alpha-AgGaO2 (R-3m), -2% biaxial strain in the (0001) plane
functional: r²SCAN
total energy per atom referenced to zero strain: 10.52 meV atom⁻¹
avg. in-plane stress (+ = tension): -7.122 GPa

HgBe4S5 (I-4m2), -3% uniaxial strain along [110]
functional: GGA-PBEsol
total energy per atom referenced to zero strain: 4.012 meV atom⁻¹
tension-positive uniaxial stress: -2.602 GPa

thortveitite-type In2Ge2O7 (C2/m), +0.5% biaxial strain in the (001) plane
functional: PET-OMAD-S (machine-learned potential)
total energy per atom referenced to zero strain: 0.354 meV atom⁻¹
avg. in-plane stress (+ = tension): 0.880 GPa

trigonal Se, -2.25% biaxial strain in the (10-10) plane, other dimensions held
functional: rVV10
total energy per atom referenced to zero strain: 7.546 meV atom⁻¹
avg. in-plane stress (+ = tension): -2.122 GPa

SrCO3 (R3m), -0.75% uniaxial strain along [0001]
functional: SevenNet-0 (machine-learned potential)
total energy per atom referenced to zero strain: 0.105 meV atom⁻¹
tension-positive uniaxial stress: -0.343 GPa

Ba6Sr2MgCa3 (Imm2), +0.75% uniaxial strain along [100]
functional: HSE06
total energy per atom referenced to zero strain: 0.121 meV atom⁻¹
tension-positive uniaxial stress: 0.096 GPa

Pb3MgSe2Te2 (R3m), +2% biaxial strain in the (10-10) plane
functional: SevenNet-0 (machine-learned potential)
total energy per atom referenced to zero strain: 4.745 meV atom⁻¹
avg. in-plane stress (+ = tension): 1.245 GPa

W, +2.25% uniaxial strain along [110]
functional: PET-MAD-S 1.6 (machine-learned potential)
total energy per atom referenced to zero strain: 7.473 meV atom⁻¹
tension-positive uniaxial stress: 6.779 GPa

LuAl2Si2 (P-3m1), +0.8% biaxial strain in the (0001) plane
functional: PET-OMat-S (machine-learned potential)
total energy per atom referenced to zero strain: 1.155 meV atom⁻¹
avg. in-plane stress (+ = tension): 1.198 GPa

SnGe2 (P-3m1), -0.5% biaxial strain in the (0001) plane
functional: PET-OMat-S (machine-learned potential)
total energy per atom referenced to zero strain: 0.493 meV atom⁻¹
avg. in-plane stress (+ = tension): -0.565 GPa

BaPb3O4 (I4mm), -0.75% uniaxial strain along [100]
functional: SevenNet-0 (machine-learned potential)
total energy per atom referenced to zero strain: 0.308 meV atom⁻¹
tension-positive uniaxial stress: -0.617 GPa

NbCoMo4 (Cmm2), +0.8% biaxial strain in the (001) plane
functional: PET-MAD-S 1.6 (machine-learned potential)
total energy per atom referenced to zero strain: 1.887 meV atom⁻¹
avg. in-plane stress (+ = tension): 2.469 GPa